When Mg on Hg's site in MgHgSe2 [P-4m2] (in the growth that favours it most) is calculated with r2SCAN+rVV10 with HSE06 band edges, the formation energy at the VBM for charge state +2 is 0.48 eV and the formation energy at the VBM for charge state 0 is -0.05 eV.
When a (10-10)-oriented surface of BaGaO7YZn3 [P63mc, No. 186] (top layer half a plane of O, then BaYZn) is calculated with r2SCAN, the vertical relaxation of surface oxygen (negative towards the centre of the slab) is -0.24 Å.
We ran r2SCAN on a (001)-oriented surface of O6Sb2W [P-1, No. 2] (top layer 4 O, then 4 Sb) and found that its direction-averaged surface stress (tensile positive) is -0.1 N/m.
When an interstitial H atom in ordered Cd0.5Zn0.5S [P-4m2, No. 115] (optimal growth conditions for forming the defect) is calculated with r2SCAN with HSE06 band edges, the formation energy (EF = Eg/2) is 1.50 eV.